First-principles data

At the MACE-MPA-0 (machine-learned potential) level, AlGaLu2S5O (Cm) shows a ΔE_f of -1.60 eV per atom.
At the DFT-PBE level, V2FeAuO7 (C2) shows a ΔE_f of -1.70 eV per atom.
At the DFT (LDA) level, AlGa3N3Sb (P3m1) shows a ΔE_f of -0.51 eV per atom.
At the DFT-PBEsol level, NbPb2ScO6 (Amm2) shows a ΔE_f of -2.39 eV per atom.
According to WC, SnPbK2Cl6 (P4/mmm) (remark: doubtful: it includes the strain energy of another functional's geometry) has a ΔE_f of -1.41 eV per atom.
At the DFT-r2SCAN level, TiSrO2 (R3m) shows a ΔE_f of -2.43 eV per atom.
According to PBE+U, GaEu3Na3As4 (P6_3mc) has a ΔE_f of -0.83 eV per atom.
According to DFT-PBEsol, HfZr2CN2 (P3m1) (remark: doubtful: it includes the strain energy of another functional's geometry) has a ΔE_f of -1.66 eV per atom.